Calculated properties

According to PW91, the (11-20) surface of Pb3SSeTe (P3m1) (8.7 Å film) has an ionization potential of 4.76 eV.